Within r2SCAN, an O atom (bonded to 3 In and 1 Zn; 2.70 Å from the defect) at an O vacancy holding one H (charge -1; as H on metal; the missing O was bonded to 4 In; nearest metals In at 1.9 Å, In at 2.0 Å, In at 2.5 Å, In at 2.7 Å and Ga at 3.6 Å) in low-density amorphous InGaZnO$_4$ (5.53 g/cm³) (remark: such values missed their lab check; a learned potential made the glass; metals trap two of the electrons, and in HSE06 such forms are almost never as stable as charge +1; includes a lasting rearrangement of the glass) is found to have a quadrupole coupling C_Q of ¹⁷O of 0.72 MHz and a field-gradient asymmetry η of 0.52.